amorphous SiO2 surface bearing 4.1 OH groups per nm², reaction O-H* + SiMe3(OEt) → O-SiMe3* + EtOH (first ligand exchange), 1.45 nm² simulation cell / transition-state theory on rev-vdW-DF2//r2SCAN+rVV10 (remark: r2SCAN+rVV10 missed its lab check on barriers; one patch of a glass that a learned potential made) / log10[k(100 °C)/s⁻¹], starting from the adsorbed state: -6.6 / log10[k(200 °C)/s⁻¹], starting from the adsorbed state: -2.7 / log10[k(300 °C)/s⁻¹], starting from the adsorbed state: -0.2 / log10[k(400 °C)/s⁻¹], starting from the adsorbed state: 1.5
amorphous InGaZnO4 (a-InGaZnO4), O atom (neighbours Ga at 1.86 Å (which has 5 O), Ga at 1.88 Å (5 O), Zn at 1.89 Å (4 O); 2.9 Å from the defect) at an O vacancy holding one H (charge -1; as H on metal; the missing O was bonded to 1 In, 2 Ga and 1 Zn; nearest metals Zn at 1.8 Å, Ga at 2.2 Å, Ga at 2.4 Å, In at 2.5 Å and Ga at 2.9 Å) / HSE06 ΔSCF on r2SCAN geometries (remark: not checked against measurements; a learned potential made the glass; it may ionize in a larger cell; metals trap two of the electrons, and in HSE06 such forms are almost never as stable as charge +1; includes a lasting rearrangement of the glass; without the cell's charged background, about 0.2 eV higher per unit of positive charge) / O 1s core-level shift (CLS) from the mean O binding energy in the pristine film: -0.30 eV
bilayer of a-Al2O3 on top of a-InGaZn4O7, O atom (bonded to 1 Al at 1.78 Å, 1 Ga at 1.84 Å and 1 Zn at 2.03 Å; 3.4 Å from the defect's centre; 1.2 Å into the amorphous InGaZn4O7 from the interface) at an O vacancy with added NH (charge 0; at the interface) in a stack / r2SCAN ΔSCF on HSE06 geometries (remark: atoms' shifts narrowly missed their lab check; one small model of the interface; includes a wider rearrangement of the stack; atoms move off their sites) / O 1s core-level shift with respect to the mean binding energy in the interior of a-InGaZn4O7 without the defect: -0.12 eV
β-Ga2O3 (space group C2/m), vacancy of O next to interstitial H, on the O site with 3 Ga neighbours at a mean 1.91 Å, net spin 1 μB at charge +2 and 0 μB at charge +1, in a metastable form at charge +2 / DD-r2SCAN (remark: one charge is never the lowest (negative U); the pair isn't bound at some charges; such values missed their lab check) / effective harmonic phonon energy of the q = +2 potential energy curve in the +2/+1 configuration coordinate diagram: 33 meV / reorganisation energy λ for q = +1, starting at the q = +2 equilibrium geometry: 1.52 eV / S (q = +1, from the q = +2 geometry): 36 / effective harmonic phonon energy of the q = +1 potential energy curve in the +2/+1 configuration coordinate diagram: 38 meV / luminescence band width at 0 K for capture of an electron by the defect with charge +2: 0.63 eV
m-HfO2 (001) slab in vacuum (P21/c, 6 cation layers), 26 Å² surface cell, 1 HF added to each of the top and bottom faces / r2SCAN+rVV10 (remark: not checked against measurements) / average cation Bader charge in cation layer 1 from the surface (averaged over both surfaces): 2.65 e / average cation Bader charge in cation layer 2 from the surface (averaged over both surfaces): 2.65 e / average cation Bader charge in cation layer 3 from the surface (averaged over both surfaces): 2.65 e
H-covered Si(001)-2×1, with its top layer of Ge, reaction H* + H* → H2(g) (recombinative desorption; both atoms leave one Ge atom) with both atoms from the first of two neighbouring top atoms that aren't dimerised (GeH-H and GeH-H), 2.36 nm² simulation cell / r2SCAN+rVV10 (remark: not checked against measurements; includes a rearrangement after desorption) / energy cost of desorbing the gaseous product from the surface: -0.22 eV
gallium arsenide (space group F-43m, No. 216), iron on the gallium sublattice at the Ga-core 30° Shockley partial dislocation, Burgers vector 1/6⟨112⟩, line along ⟨110⟩, glide plane (111), core structure: glide set, with its core atoms paired along the line, one defect per 16.0 Å of line / HSE06 on r2SCAN geometries (remark: the same calculation in r2SCAN missed its lab check in Si) / binding energy to the dislocation in charge state 0 (positive = attractive): 0.18 eV
Ga vacancy with added H near the interface of amorphous SiO2 on amorphous InGaZnO4 (model 2), at a depth of 2.4 Å in amorphous InGaZnO4 from interface 1 / HSE06 hybrid DFT (remark: one site in one model; includes a wider rearrangement of the stack; binding against interstitial H probably comes from the glass's unlike sites, not an attraction; not checked against measurements) / binding energy versus interstitial H 5.0 Å into amorphous InGaZnO4, positive if bound, E_F at the center of the a-InGaZnO4 band gap: 0.36 eV